DFT results

1. gaseous Zr(NHtBu)(NMe2)3: PBE0-D3(BJ) shortest center-to-ligand Zr-N distance 2.047 angstrom, longest Zr–N coordination distance at the Zr center 2.065 angstrom, q_IAO of the central Zr 1.39 e, net Bader charge on the Zr center 2.40 e
2. gaseous Zr(NMe2)3(hfac), hfac: hexafluoroacetylacetonato: PBE0-D3(BJ) shortest center-to-ligand Zr-N distance 2.020 angstrom, longest Zr–N coordination distance at the Zr center 2.045 angstrom, shortest center-to-ligand Zr-O distance 2.225 angstrom, longest Zr–O coordination distance at the Zr center 2.280 angstrom, q_IAO of the central Zr 1.43 e, net Bader charge on the Zr center 2.45 e
3. gaseous Zr(NH2)3⁻, singlet, anion of: triamidozirconium: ωB97X-D3(BJ) distance from the Zr centre to the nearest ligand N atom 2.071 angstrom, longest Zr–N distance from the central atom to a ligand 2.076 angstrom, smallest nitrogen–zirconium–nitrogen angle 114 °, largest angle subtended at Zr by two N atoms 127 °